Simulation summary

When TaBa4N4 (P-1) is calculated with r²SCAN, the cell volume per atom is 23.1 Å³ per atom.
We ran PBEsol on Hf20SrS12 (P2/m) and found that its E_form is -1.18 eV per atom.
When OsRu2FeGeSi3 (P21) is calculated with r²SCAN, the shear modulus is 104 GPa and the Young's modulus is 268 GPa.
When RuC2O2I2 (C2/c) is calculated with r2SCAN+rVV10, the density is 4.20 g/cc, the formation energy ΔE_cp relative to the most competing phases is -8 meV per atom and the atomization energy per atom is 5.02 eV per atom.
When HfCoCuSn (F-43m) is calculated with r²SCAN, the density is 11.31 g/cc and the atomization energy per atom is 4.77 eV per atom.
We ran r2SCAN+rVV10 on Rb2GdScO4 (P2/c) and found that its largest atomic magnetic moment is 6.85 μ_B, its magnetic polarization J is 0.00 T and its energy advantage of parallel spin alignment over the best alternative arrangement is -2 meV per magnetic atom.
We ran r2SCAN+rVV10 on NbCuF8 (P21/c) and found that its K_0 is 22 GPa.
When a (0001)-oriented surface of Pt7Ni2 (P-31m) is calculated with RPBE, the work function Φ is 5.31 eV.
We ran r²SCAN on the (221) surface of Zr3In (Pm-3n) and found that its specific surface energy is 1.78 J m-2.
When KBa4Sr3Bi3Te3 (R3) is calculated with r2SCAN+rVV10, the density is 5.64 g/cc, the formation energy ΔE_cp relative to the most competing phases is 30 meV per atom and the atomization energy per atom is 3.69 eV per atom.
When In2Ge2O7 (C2/m) (NM calculation) is calculated with r²SCAN, the calculated band-gap energy is 2.72 eV.
When TlGa5O6H6F12 (P-1) is calculated with HSE06, the calculated direct gap E_g^dir is 4.23 eV and the calculated E_g^SOC is 4.07 eV.
We ran r2SCAN+rVV10 on Lu2SeS2 (Pbcn) and found that its cell volume per atom is 23.5 Å³ per atom.
We ran r²SCAN on the (113) surface of Cu13Ge2 (P-1) (remark: on (113), next to Cu) and found that its r2SCAN E_act for H2O_ads dissociation is 1.13 eV, its r2SCAN E_act for surface dissociation of H2O (gas-phase initial state) is 0.82 eV, its dissociative chemisorption energy of H2O with fragments on neighbouring sites at the r²SCAN level is -0.52 eV and its H2O dissociation TS energy (r2SCAN) is 0.82 eV.
We ran r²SCAN on ScHf8TiN12 (P2/m) and found that its E_form is -1.91 eV per atom.
We ran r²SCAN on TaHfSi (P-62m) and found that its net spin moment is 0.00 μB per atom.